DFT results

MACE-MPA-0 (machine-learned potential) predicts that neutral interstitial B in AgCu4Al3 in Pmma (32-atom cell, from the pure elements) has a formation energy of 2.2 eV.
HSE06 predicts that a neutral F interstitial in CdZnO2 in Cmmm (32-atom cell, from the pure elements) (remark: doubtful: it includes the strain energy of another functional's geometry) has a formation energy of -0.3 eV.
vdW-DF2 predicts that a neutral As antisite on the S site in Cu3AsS4 in P-43m (32-atom cell, from the pure elements) (remark: doubtful: it includes the strain energy of another functional's geometry) has a formation energy of 1.7 eV.
PET-OMat-S (machine-learned potential) predicts that a neutral Se vacancy (site 2 of 4) in MoVPt2Se8 in P2 (24-atom cell, from the pure elements) (remark: doubtful: it includes the strain energy of another functional's geometry) has a formation energy of 0.8 eV.
HSE06 predicts that a neutral Se antisite on the Pb site (next to 4 Se and 1 Te) in Pb2Cd6Se5Te3 in P1 (32-atom cell, from the pure elements) has a formation energy of 1.5 eV.
HSE06 predicts that a neutral Mo vacancy in Nb3Mo2 in I4/mmm (25-atom cell, Mo-rich) (remark: doubtful: it includes the strain energy of another functional's geometry) has a formation energy of 3.2 eV.
HSE06 gives a neutral N vacancy (next to 2 In and 4 Sc) in ordered Sc0.5In0.5N in Pmmm (24-atom cell, from the pure elements) (remark: doubtful: it includes the strain energy of another functional's geometry) a formation energy of 3.2 eV.
r2SCAN predicts that a neutral Cu vacancy (6-fold site) in CaCu2Zn2 in I4/mmm (30-atom cell, from the pure elements) has a formation energy of 0.6 eV.
LAK predicts that a neutral Y-on-Al antisite in YSc2AlN4 in C2/m (32-atom cell, from the pure elements) (remark: doubtful: it includes the strain energy of another functional's geometry) has a formation energy of -1.1 eV.
r2SCAN predicts that a neutral Sr vacancy (site 2 of 2) in Sr2CaPbSe4 in P2/m (32-atom cell, from the pure elements) has a formation energy of 7.0 eV.
LDA gives neutral interstitial Mo in MoAs in P3m1 (36-atom cell, As-rich) (remark: doubtful: it includes the strain energy of another functional's geometry) a formation energy of 5.9 eV.
SCAN gives a neutral Po-on-Br antisite in ScPoBr in Pmmn (24-atom cell, from the pure elements) (remark: doubtful: it includes the strain energy of another functional's geometry) a formation energy of 2.7 eV.
r2SCAN predicts that a neutral B interstitial in Ba2CaMg3 in P4/mmm (24-atom cell, from the pure elements) has a formation energy of 1.4 eV.
HSE06 predicts that a neutral Ta vacancy in Hf3Ta2NbC6 in P-1 (24-atom cell, from the pure elements) (remark: doubtful: it includes the strain energy of another functional's geometry) has a formation energy of 7.5 eV.
MACE-MPA-0 (machine-learned potential) predicts that a neutral In antisite on the Sc site (next to 8 Au, 3 In and 3 Sc) in Sc2Au3In in P-3m1 (36-atom cell, from the pure elements) has a formation energy of 1.6 eV.
PET-OMAD-S (machine-learned potential) predicts that a neutral N interstitial in Hf2N in Pnnm (24-atom cell, N-rich) has a formation energy of -3.5 eV.
WC gives a neutral Cu interstitial in PtPbAsO6 in P312 (27-atom cell, from the pure elements) (remark: doubtful: it includes the strain energy of another functional's geometry) a formation energy of 0.3 eV.
r²SCAN-L gives a neutral Pd vacancy (site 5 of 5) in HfPd14Ag in P4/mmm (32-atom cell, from the pure elements) (remark: doubtful: it includes the strain energy of another functional's geometry) a formation energy of 1.2 eV.
optB88-vdW gives a neutral Au vacancy in NiAu3As8 in R-3 (24-atom cell, from the pure elements) (remark: doubtful: it includes the strain energy of another functional's geometry) a formation energy of 1.1 eV.
HSE06 predicts that a neutral In antisite on the As site (site 3 of 3) in InGaAsSb in Pmm2 (24-atom cell, from the pure elements) (remark: doubtful: it includes the strain energy of another functional's geometry) has a formation energy of 2.2 eV.
PBEsol predicts that a neutral Cd antisite on the Zn site in BeCdZnTe3 in P3m1 (24-atom cell, from the pure elements) has a formation energy of 0.2 eV.
PBEsol predicts that a neutral Zr antisite on the Pt site in Zr6PtPd in Pm-3 (32-atom cell, from the pure elements) has a formation energy of 2.9 eV.
HSE06 predicts that a neutral Cu-on-As antisite in RbNaCuAs in P21/m (32-atom cell, from the pure elements) (remark: doubtful: it includes the strain energy of another functional's geometry) has a formation energy of 3.8 eV.
HSE06 gives a neutral Ta vacancy (site 1 of 2) in Ta3V2C5 in R-3m (40-atom cell, from the pure elements) (remark: doubtful: it includes the strain energy of another functional's geometry) a formation energy of 4.3 eV.